First-principles data

With CHGNet 0.3.0 (machine-learned potential), we obtain for MgHg<sub>2</sub>ZnTe<sub>4</sub> (#115) (+1% uniaxial strain along [001], other dimensions held) a strain energy per atom of 0.475 meV per atom and a uniaxial normal stress (compression negative) of 0.418 GPa.
Calculations on HgIn<sub>4</sub>Sb<sub>4</sub>Se (#160) (+0.8% uniaxial strain along [11-20]) with DFT-r2SCAN yield a strain energy per atom of 0.341 meV per atom and a uniaxial normal stress (compression negative) of 0.418 GPa.